Computed values

| Formula | Symmetry | Case | Theory | Remark | Result |
|---|---|---|---|---|---|
| Cd3ZnSe4 | R3m | - | DFT (r2SCAN) | - | min. optical phonon freq. at Γ (imag. as negative) 28.16 cm-1 |
| rhombohedral Cs2O8PbS2 | No. 166 | - | DFT (r2SCAN) | - | ρ_calc 5.052 g/cm³; mean nearest-neighbor separation 1.793 angstrom; lattice constant a 5.714 angstrom; mean nearest-neighbour (NN) distance of sulfur for a coordination number of 4 1.487 angstrom |
| RbInS2 | R-3m | - | AM05 | without LO-TO splitting | highest phonon wavenumber at q = 0 (without LO–TO splitting) 275 cm-1 |
| K2SnMg2Te4 | C2/m | on the lattice of Tl2SnMg2Te4 | PET-OMat-S (machine-learned potential) | without LO-TO splitting | highest phonon wavenumber at q = 0 (without LO–TO splitting) 293 cm-1 |
| tetragonal Al3NbRh2 | No. 123 | - | hybrid DFT (HSE06) | - | second-order elastic constant C33 273.5 GPa; second-order elastic constant C44 129.6 GPa; ν (Hill average) 0.272; polycrystalline longitudinal elastic wave velocity v_l 6.656 km s⁻¹; S-wave velocity of the polycrystalline material 3.726 km s⁻¹; Θ_D (elastic) 509.8 K |
| rhombohedral SSeTe2Zn4 | No. 160 | - | MACE-MPA-0 (machine-learned potential) | - | second-order elastic constant C44 17.97 GPa; ν (Hill average) 0.308; polycrystalline longitudinal elastic wave velocity v_l 3.853 km s⁻¹; S-wave velocity of the polycrystalline material 2.030 km s⁻¹; Θ_D (elastic) 228.3 K |
| hexagonal InMgZn | No. 189 | on the lattice of MgZnAl | DFT (PBEsol) | - | ab-plane electron-phonon resistivity at room temperature 9.148 uOhm cm; phonon-induced electrical resistivity in the c direction at room temperature 7.955 uOhm cm; λ_ep 0.390; electron mean free path at room temperature 12.86 nm |
| TaNbV | Imma | - | DFT (r2SCAN) | - | average volume per atom 17 A^3/atom |
| monoclinic Au2CsRbSe4Te2 | No. 5 | +0.5% uniaxial strain along [100] | HISS | - | computed smallest valence-to-conduction band gap at the same k-point 2.301 eV |
| Cu2GaSbSe4 | I-42m | - | DFT (PBEsol) | without LO-TO splitting | highest phonon wavenumber at q = 0 (without LO–TO splitting) 232 cm-1 |
| tetragonal AlNb4Ru3 | No. 123 | - | HISS | - | average volume per atom 16 A^3/atom |
| orthorhombic AlF5KRb | No. 47 | - | DFT (LDA) | - | computed band gap 6.5 eV |